Task: estimate the DFT-LDA result for CuPt-ordered GaInSb2 (11-20) (4.5 Å thick).
Answer: E_vac − E_CBM 4.0 eV

Q: What does GGA-PBEsol give for the (110) surface of chalcopyrite CuInSe2 (I-42d) (10.2 Å film)?
A: The γ_surf is 0.4 J/m2.

Q: What does DFT-LDA give for PtSi2Ti (100) (Pmn2_1, orthorhombic) (7.1 Å thick)?
A: The vacuum work function is 4.1 eV.

Task: estimate the GGA-PBEsol result for a (100) thin film of Ni3Pt2 (~8 Å slab cut parallel to the {211} planes of the cubic parent structure).
Answer: net magnetization 0.6 Bohr magnetons per atom

Task: estimate the DFT-LDA result for AuCuSn2 (010) (Pnnm, orthorhombic) (10.8 Å thick).
Answer: γ_surf 0.9 J/m2

Task: estimate the GGA-PBE result for oxygen substituting for nitrogen (next to 1 Al and 3 Ga) in Al2GaN3 (P6_3mc, hexagonal) (O doping level: 4.17%).
Answer: cell length a 3.163 Å, c 15.37 Å, mean dopant-site bond length (CN = 4) 1.998 Å and relative change in volume per atom 0.809 %

Task: estimate the PET-MAD-S 1.6 (machine-learned potential) result for γ-F2Sn (001) (12.4 Å thick).
Answer: γ_surf 0.1 J/m2

Q: What does r²SCAN give for the (001) surface of NiSi (Pmmn) (9.4 Å film) (remark: doubtful: it includes the strain energy of another functional's geometry)?
A: The γ_surf is 2.1 J/m2.

Q: What does GGA-PBEsol give for the (100) surface of TiVO4 (P-421m) (9.1 Å film)?
A: The γ_surf is 0.7 J/m2.

Task: estimate the GGA-PBEsol result for AgInTe2 (R3m, rhombohedral).
Answer: cell length a 4.578 Å, c 21.98 Å, ρ_calc 5.966 g/cc, mean nearest-neighbor separation 2.742 Å and shortest interatomic distance 2.700 Å
Experiment gives AgInTe2 (chalcopyrite, I-42d) a density of 6.05 g/cm³ (298 K).

Task: estimate the SevenNet-l3i5 (machine-learned potential) result for AlLiSr (P6_3/mmc, hexagonal).
Answer: atomic volume 28 Å³/atom

Q: What does DFT-LDA give for HfTaCN (R3m)?
A: The cell length a is 3.147 Å and the c is 15.46 Å.

Task: estimate the GGA-PBEsol result for the (111) surface of cubic Ag2O (Pn-3m) (8.1 Å film).
Answer: mean nearest-neighbor separation 2.044 Å, slab thickness between the outermost nuclei 6.734 Å and shortest interatomic distance 2.016 Å

Task: estimate the GGA-PBE result for N2SnZn (11-20) (P-6m2, hexagonal) (7.4 Å thick).
Answer: density of states N(E) averaged over approximately EF ± 0.2 eV 0.271 states/eV per atom

Q: What does DFT-LDA give for AsIn2SbSeTe5 (Pm, monoclinic) (remark: doubtful)?
A: The density of states N(E) averaged over approximately EF ± 0.4 eV is 0.261 states/eV per atom.

Task: estimate the r²SCAN result for a (100) film of SnO2 (about 12 Å thick, with S for the outermost O).
Answer: E_vac − E_CBM 6.2 eV